DFT results

* monoclinic Ba2ThCu2S5 (010) [C2/m, no. 12], 8.1 Å thin film: PBEsol electron affinity 2.90 eV
* monoclinic PtSSe [Cm, no. 8], two-dimensional crystal, thickness 1 layer: rVV10 (remark: doubtful) electron affinity 5.06 eV
* ZnVO3 [Cmcm], (010) surface, 10.2 Å film: HSEsol electron affinity 3.93 eV
* rhombohedral B2PSb (11-20) [R3m, no. 160], 10.4 Å thin film: HLE16 electron affinity 5.32 eV
* cubic NaTl2AlF6 (110) [Fm-3m, no. 225], 8.8 Å thin film: r2SCAN+rVV10 electron affinity 2.62 eV
* monoclinic NaHgSe (010) [C2/m, no. 12], 13.4 Å thin film: PBEsol electron affinity 3.41 eV
* hexagonal ZnMoN2 (11-20) [P63/mmc, no. 194], 7.2 Å thin film: r2SCAN+rVV10 electron affinity 3.99 eV
* monoclinic ZrSnS4 [P21/m, no. 11], two-dimensional crystal, thickness of 2 layers: rVV10 electron affinity 5.61 eV
* orthorhombic NaO (010) [Immm, no. 71], 12.1 Å thin film: MGGAC electron affinity 1.81 eV
* Ba2Cu2O3, (100) film, about 13 Å thick (on the ordered crystal's own axes), with Ca for the outermost Ba: r2SCAN electron affinity 2.28 eV
* monoclinic LaAuO3 (100) [P21/m, no. 11], 7.6 Å thin film: r2SCAN+rVV10 electron affinity 2.36 eV
* monoclinic Y4SnTe4 (010) [C2/m, no. 12], 8.6 Å thin film: PBEsol electron affinity 3.94 eV
* orthorhombic CuMoO4 (110) [Cmcm, no. 63], 9.6 Å thin film: HSE03 (remark: doubtful: the run may have ended in a false, metastable or unconverged electronic or spin state) electron affinity 5.08 eV
* tetragonal CaHI [P4/nmm, no. 129], two-dimensional crystal, thickness of 3 layers: rev-vdW-DF2 electron affinity 3.09 eV
* orthorhombic K2CuVSe4 (100) [Fddd, no. 70], 5.5 Å thin film: HSE06 electron affinity 3.23 eV
* ScCuO2, film with its surfaces parallel to the (11-20) planes, around 10 angstroms thick, outermost scandium swapped out for yttrium: HSEsol electron affinity 1.10 eV